Computed values

According to r2SCAN with HSE06 band edges, a zinc vacancy (V_Zn) in inverse spinel Zn2SnO4 (Imma, #74) (on the 4c site with fractional coordinates (0.25, 0.25, 0.25)) (remark: further charges may be stable) has an E_ZPL (electron capture, initial charge -1) of 1.61 eV, a Franck–Condon shift for electron capture at charge -1 of 0.86 eV, a mean energy of the phonons coupled to electron capture by a center of charge -1 of 50 meV, a lower bound to the Huang-Rhys S factor for electron capture at a centre in charge state -1 of 17.2, a classical electron capture barrier for charge state -1 of 0.16 eV and a PL peak position for radiative electron capture by the -1 charge state of 0.75 eV. According to r²SCAN, the (010) surface of Ba5Ti4MoO15 (Cmmm) (ending in half a plane of O over BaTiO, 2 O, BaTiO, 2 O, BaTiO, 2 O and BaMoO) has a work function φ of 4.21 eV. According to r²SCAN, a (001) slab of Ni4Ge3Si (Pm, #6) (top layer Ge, then Ni, Ni and Si) has a work function φ of 4.56 eV. At the r2SCAN+rVV10 with HSE06 band edges level, a magnesium vacancy (V_Mg) in MgCdTe2 (P3m1, #156) shows a PL band width W(300 K) for electron capture by the -1 state of 0.34 eV. At the r2SCAN+rVV10 with HSE06 band edges level, a lithium substitutional on cadmium (Li_Cd) in Cd4SeS3 (R3m, #160) (site 3a: 0 0 0.75) shows an acceptor ionization energy (0/1-) of 0.13 eV and a (0/1-) thermodynamic transition level below the conduction band edge of 1.58 eV. According to r²SCAN, a (101) slab of MgRuSn4 (I4/mcm, #140) (top layer half a plane of Mg, then Sn) has a work function φ of 4.00 eV. According to r2SCAN+U, a random alloy of CaFe0.25Mg0.75Si2O6 (C2/c) has a volume of 11.1 Å³/atom. According to HSE06, a (111) slab of Ti3TaO8 (P2, #3) (top layer O, then O and O, from the bulk band edges) has an ionization energy of 5.41 eV. At the r²SCAN level, the (100) surface of Ca4MgAu (F-43m) (ending in 2 Au over 2 Ca) shows a work function φ of 2.98 eV. At the r²SCAN level, a (010) slab of AuV2S4 (Imm2, #44) (top layer 2 S, then 2 V, from the bulk band edges) shows an ionization energy of 6.10 eV. At the r2SCAN with HSE06 band edges level, an oxygen vacancy (V_O) in BaPd(SO4)2 (C2/m, #12) (8j position, fractional coordinates 0.0, 0.26, 0.31, at the defect's most favourable allowed chemical potentials) (remark: further charges may be stable) shows a defect formation energy at mid-gap of 1.05 eV. According to HSE06, Sr vacancy in SrCa5O6 (C2/m) has a (1-/2-) thermodynamic transition level above the valence band edge of 0.86 eV and a (1-/2-) thermodynamic transition level below the conduction band edge of 4.34 eV. According to HSE06, F on S's site in RbPaS3 (Pm-3m) has a (1+/0) thermodynamic transition level above the valence band edge of 1.39 eV and a donor ionization energy (1+/0) of 0.74 eV. According to r2SCAN with HSE06 band edges, a potassium substitutional on barium (K_Ba) in BaSrMgSi2O7 (P21, #4) (remark: further charges may be stable) has an unpaired electron number in the q = 0 state of 1 and an unpaired electron number in the q = -1 state of 0.00. According to r2SCAN with HSE06 band edges, a germanium interstitial (Ge_i) in Ge(SO3)2 (P21/c, #14) (remark: further charges may be stable) has a (3+/2+) thermodynamic transition level above the valence band edge of 0.21 eV, a (3+/2+) thermodynamic transition level below the conduction band edge of 4.86 eV, a (2+/0) thermodynamic transition level above the valence band edge of 3.15 eV and a (2+/0) thermodynamic transition level below the conduction band edge of 1.92 eV. According to r2SCAN on a learned potential's paths, Sr migration by the vacancy mechanism in SrSi2O5 (Cmce) (charge: 2, path: the easiest) has a diffusion energy barrier of 2.69 eV. According to HSE06, a boron–platinum defect pair (B_Si–Pt_Si) in diamond cubic Si has a binding energy of the complex ((B_Si-Pt_Si)^1+ from B_Si^1- + Pt_Si^2+, energy released on pairing) of 0.65 eV, a binding energy of the complex ((B_Si-Pt_Si)^0 from B_Si^1- + Pt_Si^1+, energy released on pairing) of 0.43 eV and a binding energy of the complex ((B_Si-Pt_Si)^1- from B_Si^1- + Pt_Si^0, energy released on pairing) of 0.09 eV. At the r²SCAN level, a (011) slab of Fe3Ni2 (Immm, #71) (top layer Ni, then Fe) shows a work function φ of 4.37 eV. At the r2SCAN+rVV10 with HSE06 band edges level, Ge on As's site in K2AgAs3Se6 (P21/c) (site 4e at 0.39 0.17 0.51) shows an acceptor ionization energy (0/1-) of 0.75 eV and a (0/1-) thermodynamic transition level below the conduction band edge of 1.38 eV. At the r2SCAN+rVV10 with HSE06 band edges level, a phosphorus substitutional on silicon (P_Si) in SiSe2 (P21/c, #14) (reduced coordinates (0.36, 0.2, 0.36), position 4e) shows a PL band width W(300 K) for electron capture by the +1 state of 0.41 eV. At the HSE06 level, a (100) slab of CuAu-I InAlAs2 (top layer AlAs, then InAs, from the bulk band edges) shows an electron affinity of 3.97 eV. According to r²SCAN, a neutral Ni vacancy in Ni3P (Pnma) (site 8d at 0.17 0.06 0.62, Ni-rich) has an unrelaxed defect formation energy of 0.87 eV and a change in total magnetic moment of 0.0 μ_B. At the r²SCAN level, a neutral nitrogen vacancy (V_N) in HfTi7N8 (Fm-3m, #225) (N-rich growth conditions, 8c site at fractional coordinates (0.25, 0.25, 0.25)) shows an unrelaxed defect formation energy of 3.20 eV and a change in total magnetic moment of 0.0 μ_B. At the r²SCAN level, a (10-11) slab of TmMn2 (P63/mmc, #194) (top layer half a plane of Mn, then Tm) shows a work function φ of 2.91 eV.